## Co₂Pt₃Ni in C2/m, monoclinic
EAM (force field) results
remark: without LO-TO splitting
highest optical phonon frequency at Γ: 253 cm-1

## GeBiTe₂ in R3̄m, rhombohedral
PET-OMAD-S (machine-learned potential) results
remark: without LO-TO splitting
highest optical phonon frequency at Γ: 130 cm-1

## ScInGa₂O₆ in P3̄m1, trigonal
SevenNet-l3i5 (machine-learned potential) results
remark: without LO-TO splitting
highest optical phonon frequency at Γ: 630 cm-1

## BeGePAs in R3m, rhombohedral
MACE-MPA-0 (machine-learned potential) results
remark: without LO-TO splitting
highest optical phonon frequency at Γ: 490 cm-1

## Hg₂ZnSeTe₂ in Imm2, orthorhombic
Stillinger-Weber (force field) results
remark: without LO-TO splitting
highest optical phonon frequency at Γ: 292 cm-1

## Mn2NiZn in P4/mmm
SevenNet-0 (machine-learned potential) results
remark: without LO-TO splitting
highest optical phonon frequency at Γ: 280 cm-1

## RuNi₂Si₆ in Immm, orthorhombic
DFT (PBE) results
remark: without LO-TO splitting
highest optical phonon frequency at Γ: 377 cm-1

## TaW₃ in Cmmm, orthorhombic
DFT (PBEsol) results
remark: without LO-TO splitting
highest optical phonon frequency at Γ: 214 cm-1

## Cu₄Al₃ in C2/m, monoclinic
PET-OMAD-S (machine-learned potential) results
remark: without LO-TO splitting
highest optical phonon frequency at Γ: 330 cm-1

## Ag₂CuIn in P3m1, trigonal
PET-OMAD-S (machine-learned potential) results
remark: without LO-TO splitting
highest optical phonon frequency at Γ: 198 cm-1

## AgCuIn₄ in I422, tetragonal
PET-OMAD-S (machine-learned potential) results
remark: without LO-TO splitting
highest optical phonon frequency at Γ: 180 cm-1

## MgZnF₄ in P4̄2₁m, tetragonal
SevenNet-l3i5 (machine-learned potential) results
remark: without LO-TO splitting
highest optical phonon frequency at Γ: 489 cm-1